Calculated properties

At the r2SCAN level, Co replacing Zn (Co_Zn) in indium gallium zinc oxide in R3m (ordered model, neutral, 3 unpaired electrons) shows a Co displacement from the ideal lattice site of 0.06 Å.